DFT results

Task: estimate the r2SCAN meta-GGA result for Mn-doped 4H-SiC (P6₃mc, 3.0×10²¹ cm⁻³, 6.25% of C sites substituted) (neutral periodic dopants at a hexagonal site (4 Si neighbours), undoped r2SCAN lattice, m site symmetry, no spin-orbit) (remark: not checked against measurements; another form is close in energy, and other methods may prefer it).
Answer: calculated mean energy of the third-lowest minority-spin impurity band in the gap (above the valence band edge) 1.11 eV, calculated bottom of the third-lowest minority-spin impurity band in the gap (above the valence band edge) 0.83 eV, calculated top of the third-lowest minority-spin impurity band in the gap (above the valence band edge) 1.34 eV, filling of the third-lowest minority-spin impurity band in the gap 100 %, share on Mn of the third-lowest minority-spin impurity band in the gap 64 % and share on Mn's neighbors of the third-lowest minority-spin impurity band in the gap 16 %